Computed values

Compound	System	Method	Remark	Equilibrium charge state for E$_F$ = E$_{VBM}$ of a-InGaZnO$_4$ [e]	Stable defect charge for the Fermi level at the bottom of the conduction band of amorphous InGaZnO$_4$ [e]
oxygen vacancy with 2 incorporated hydrogen atoms near the interface of amorphous Al$_2$O$_3$ on amorphous InGaZnO$_4$	0.2 Å into the a-InGaZnO$_4$ from interface 1	TASK	one site in one model; shallow levels aren't counted; the passivant doesn't stay bonded at the defect; its depth differs with its charge	4	2
near-interfacial O_i defect in an a-SiO$_2$/a-InGaZnO$_4$ stack	1.6 Å from interface 2 in a-SiO$_2$, bonded to 2 O for q = +2 and to 2 Si for q = -2	TASK	one site in one model; shallow levels aren't counted; the defect moves or rebonds away from this site	0.00	-2